DFT results

Measurements on Fe (Im-3m) find a saturation moment per atom of 2.22 μB (from saturation magnetisation). With PBEsol, we obtain for α-Fe a net spin moment of 2.2 Bohr magnetons per atom.